First-principles data

When palladium substituting for tantalum in M-yttrium tantalate in C2/c (substituted fraction x = 1/4) is calculated with HSE06 hybrid DFT, the substitution energy E_sub is 12.10 eV.

When cadmium substituting for aluminum (site 2 of 6) in monoclinic GaAl₆NP₆ in Cm (substituted fraction x = 1/18) is calculated with GGA-PBEsol (remark: doubtful), the substitution energy E_sub is 1.94 eV.

When rhenium substituting for tungsten (site 3 of 3) in monoclinic Ta₆W₅Al in C2/m (substituted fraction x = 1/10) is calculated with MS0 (remark: doubtful: it includes the strain energy of another functional's geometry), the substitution energy E_sub is -0.67 eV.

We ran GGA-PBEsol on P substituting for O (next to 2 Al and 2 Mg) in MgAl2O4 in Cmcm (1 in 40) and found that its substitution energy E_sub is 9.44 eV.

We ran DFT-LDA on sulfur substituting for chlorine in a sheet of CaZnAsCl (substituted fraction x = 1/8) (remark: doubtful: it includes the strain energy of another functional's geometry) and found that its substitution energy E_sub is 2.26 eV.

We ran r²SCAN-L on selenium substituting for boron in CrB-type nickel monoboride (substituted fraction x = 1/12) (remark: doubtful: it includes the strain energy of another functional's geometry) and found that its substitution energy E_sub is 4.34 eV.

When gallium substituting for tin in rhombohedral Sr₄SnO₆ in R3̄c (substituted fraction x = 1/4) is calculated with r2SCAN meta-GGA, the substitution energy E_sub is 1.75 eV.

We ran vdW-DF-cx on yttrium substituting for lanthanum in trigonal SrLaIr in P3m1 (substituted fraction x = 1/9) (remark: doubtful: it includes the strain energy of another functional's geometry) and found that its substitution energy E_sub is 0.10 eV.